First-principles data

According to ωB97M-V/SMD//B3LYP-D4, the intermediate in the aqueous oxidation of the Si-Si bond of SiH3-SiH3 (a cluster model of silicon) by H2O2 (2 further explicit waters, etchant at 1 mol/L, multistep oxidation; at this point: with the bond whole) has a Wiberg bond order between the central Si and the leaving Si of 0.98, a net atomic charge of the silicon centre from intrinsic atomic orbitals of 0.34 e and a leaving-silicon IAO charge of 0.52 e.
According to ωB97M-V/SMD//B3LYP-D4, the first transition state in the aqueous cleavage of the Si-Si bond of SiF3-SiH2SiH3 (a cluster model of silicon) by water (3 further explicit waters, in pure water, associative path; at this point: Si-O forms and H transfer) has a Wiberg bond order between the central Si and the leaving Si of 0.90, a net atomic charge of the silicon centre from intrinsic atomic orbitals of 1.68 e, a leaving-silicon IAO charge of 0.11 e and a Wiberg index for the partially formed Si-O bond of 0.24.
According to ωB97M-V/SMD//B3LYP-D4, the transition state in the aqueous cleavage of the Si-Si bond of Si(SiH3)F2-SiH3 (a cluster model of silicon) by water (1 further explicit water, in pure water, direct path with no adduct; at this point: Si-O forms, Si-Si breaks and H transfer) has a Wiberg bond order between the central Si and the leaving Si of 0.16, a net atomic charge of the silicon centre from intrinsic atomic orbitals of 1.58 e, a leaving-silicon IAO charge of -0.25 e and a Wiberg index for the partially formed Si-O bond of 0.69.
According to ωB97M-V/SMD//B3LYP-D4, the first transition state in the aqueous cleavage of the Si-Si bond of SiH(OSiH3)2-SiH3 (a cluster model of silicon's native oxide) by water (helped by H3PO4) (3 further explicit waters, etchant at 1 mol/L, associative path; at this point: Si-O forms and H transfer) has a Wiberg bond order between the central Si and the leaving Si of 0.92, a net atomic charge of the silicon centre from intrinsic atomic orbitals of 1.20 e, a leaving-silicon IAO charge of 0.31 e and a Wiberg index for the partially formed Si-O bond of 0.41.
At the ωB97M-V/SMD//B3LYP-D4 level, the first intermediate in the aqueous cleavage of the Si-Si bond of SiF-Si at a corner of a ten-atom cage cut from silicon and capped with H, as on a (111) face (a cluster model of silicon) by acid hydrolysis with H3O⁺ (3 further explicit waters, etchant at 1 mol/L, associative path; at this point: adduct) shows a Wiberg bond order between the central Si and the leaving Si of 0.83, a net atomic charge of the silicon centre from intrinsic atomic orbitals of 0.69 e, a leaving-silicon IAO charge of 0.08 e and a WBI(Si–O, new bond) of 0.47.
At the ωB97M-V/SMD//B3LYP-D4 level, the first intermediate in the aqueous cleavage of the Si-Si bond of SiH2-SiH2 in the ring SiH2(SiH2)4 (a cluster model of amorphous silicon) by OH⁻ (3 further explicit waters, etchant at 1 mol/L, associative path; at this point: adduct) shows a Wiberg bond order between the central Si and the leaving Si of 0.95, a net atomic charge of the silicon centre from intrinsic atomic orbitals of 0.44 e, a leaving-silicon IAO charge of 0.17 e and a WBI(Si–O, new bond) of 0.37.